Relaxed structures from a DFT study of the reaction SiH3Cl* → SiH2Cl* + H* on Si-terminated CoSi2(111) precovered with 4.0 (Cp) per nm²

They can include metastable forms and reference structures, such as a clean host or a free molecule. Learned potentials proposed many of the starting structures, and made any amorphous part.

A slab (C30Co48H30Si96), relaxed in rev-vdW-DF2 with the first 72 atoms held:
204
Lattice="13.1029 0 0 -6.5515 11.3475 0 0 0 30" pbc="T T F"
Si 4.368 0 6
Si 10.919 0 6
Si 1.092 1.891 6
Si 7.643 1.891 6
Si -2.184 3.783 6
Si 4.368 3.783 6
Si 1.092 5.674 6
Si 7.643 5.674 6
Si -2.184 7.565 6
Si 4.368 7.565 6
Si -5.46 9.456 6
Si 1.092 9.456 6
Co 2.184 0 6.772
Co 8.735 0 6.772
Co -1.092 1.891 6.772
Co 5.46 1.891 6.772
Co 2.184 3.783 6.772
Co 8.735 3.783 6.772
Co -1.092 5.674 6.772
Co 5.459 5.674 6.772
Co -4.368 7.565 6.772
Co 2.184 7.565 6.772
Co -1.092 9.456 6.772
Co 5.459 9.456 6.772
Si 0 0 7.544
Si 6.551 0 7.544
Si 3.276 1.891 7.544
Si 9.827 1.891 7.544
Si 0 3.783 7.544
Si 6.551 3.783 7.544
Si -3.276 5.674 7.544
Si 3.276 5.674 7.544
Si 0 7.565 7.544
Si 6.551 7.565 7.544
Si -3.276 9.456 7.544
Si 3.276 9.456 7.544
Si 2.184 0 9.088
Si 8.735 0 9.088
Si -1.092 1.891 9.088
Si 5.46 1.891 9.088
Si 2.184 3.783 9.088
Si 8.735 3.783 9.088
Si -1.092 5.674 9.088
Si 5.459 5.674 9.088
Si -4.368 7.565 9.088
Si 2.184 7.565 9.088
Si -1.092 9.456 9.088
Si 5.459 9.456 9.088
Co 0 0 9.861
Co 6.551 0 9.861
Co 3.276 1.891 9.861
Co 9.827 1.891 9.861
Co 0 3.783 9.861
Co 6.551 3.783 9.861
Co -3.276 5.674 9.861
Co 3.276 5.674 9.861
Co 0 7.565 9.861
Co 6.551 7.565 9.861
Co -3.276 9.456 9.861
Co 3.276 9.456 9.861
Si 4.368 0 10.633
Si 10.919 0 10.633
Si 1.092 1.891 10.633
Si 7.643 1.891 10.633
Si -2.184 3.783 10.633
Si 4.368 3.783 10.633
Si 1.092 5.674 10.633
Si 7.643 5.674 10.633
Si -2.184 7.565 10.633
Si 4.368 7.565 10.633
Si -5.46 9.456 10.633
Si 1.092 9.456 10.633
Si 6.531 0.003 12.178
Si 3.318 1.813 12.183
Si 9.786 1.891 12.185
Si 6.584 3.681 12.153
Si 0.007 3.829 12.174
Si -3.232 5.616 12.162
Si 3.241 5.704 12.159
Si 0.047 7.512 12.167
Si 6.516 7.635 12.169
Si 3.311 9.387 12.172
Si -3.297 9.517 12.191
Si -6.516 11.288 12.175
Co 7.672 5.638 12.827
Co 1.12 1.882 12.875
Co 4.38 3.731 12.892
Co -2.165 7.543 12.869
Co 1.115 9.412 12.912
Co 4.38 11.306 12.889
Co 10.929 3.749 13.052
Co 4.391 0.003 13.226
Co 7.607 1.848 13.155
Co 1.143 5.7 13.186
Co 4.341 7.558 13.186
Co 7.633 9.454 13.168
Si 5.499 5.615 13.307
Si 12.046 1.828 13.485
Si 2.219 3.741 13.544
Si 8.758 7.522 13.459
Si -1.052 9.399 13.526
Si 2.223 11.276 13.554
Si 8.694 3.813 13.721
Si -1.105 5.71 13.684
Si 2.147 0.071 13.797
Si 5.414 9.523 13.841
Si 5.406 1.962 13.884
Si 2.147 7.661 13.91
Si 7.466 5.941 15.098
Si 10.777 0.22 15.217
Si 0.941 2.221 15.175
Si 4.29 4.001 15.2
Si -2.409 7.875 15.172
Si 0.955 9.632 15.244
Si 10.67 4.147 15.338
Si 7.386 2.214 15.441
Co 5.212 6.113 15.361
Si 0.883 6.085 15.476
Si 4.107 8.025 15.542
Si -5.679 9.869 15.506
Si 4.179 0.396 15.563
Co 11.796 2.252 15.643
Co 8.467 7.905 15.63
Co 2.074 4.188 15.746
Co -1.294 9.8 15.703
Co 8.521 0.29 15.751
Co -1.345 6.011 15.916
Co 8.486 4.109 16.018
Co 1.983 0.404 16.083
Co 5.307 9.828 16.255
Co 5.304 2.281 16.414
Si 9.67 2.156 16.513
Si 9.542 6.07 16.531
Co 1.954 7.91 16.452
Si -0.133 4.083 16.601
Si 6.253 4.453 16.623
Si 6.428 0.174 16.744
Si -0.238 0.535 16.746
Si 2.995 2.341 16.678
Si 3.353 5.93 16.712
Si 6.363 7.721 16.66
Si -0.392 7.959 16.69
Si -3.477 9.678 16.676
Si 3.007 9.961 16.894
H 1.414 5.993 18.237
C 1.158 7.052 18.238
C 6.312 2.013 18.293
H 7.177 2.68 18.259
C 5.784 5.337 18.256
C 5.402 10.316 18.268
H -0.179 2.636 18.408
C 6.39 6.766 18.408
C -0.177 3.734 18.537
C 4.254 5.594 18.505
C -0.241 7.447 18.592
C -3.309 9.39 18.609
C 3.917 10.339 18.617
C 12.495 0.35 18.653
C 6.493 0.581 18.693
C 5.002 2.396 18.701
H 7.455 6.731 18.674
C 2.003 8.094 18.689
H 5.981 9.512 18.73
H -2.28 9.778 18.674
H 4.691 3.417 18.839
H 10.688 4.147 18.754
H -0.95 6.653 18.821
H 3.064 7.954 18.819
H 3.703 4.721 18.878
H -2.844 7.173 18.932
H 7.474 0.264 19.046
H 6.163 4.774 19.134
C 10.225 0.321 19.215
H 0.322 0.374 19.228
C -1.419 4.226 19.193
C -3.414 8.047 19.235
H -4.387 11.277 19.213
C 11.359 1.053 19.27
H 3.669 9.531 19.313
H 1.939 3.8 19.366
C -4.245 10.218 19.404
C 5.326 0.294 19.536
C 4.445 1.329 19.496
C 0.895 4.077 19.504
C 5.535 7.295 19.514
C -0.084 8.567 19.512
C 1.212 8.987 19.519
H 9.271 0.65 19.627
C 4.36 6.636 19.578
H 11.429 2.026 19.752
H 3.487 1.382 20.01
H -0.909 8.973 20.087
H 1.609 9.828 20.085
H -1.359 10.744 20.126
H 5.85 8.078 20.204
H 3.6 6.777 20.347
C -4.298 8.104 20.27
C -1.094 4.787 20.393
C -4.829 9.454 20.367
C 0.341 4.682 20.594
H 8.529 7.275 20.923
H -1.79 5.255 21.091
H -5.559 9.793 21.103
H 0.876 5.028 21.478
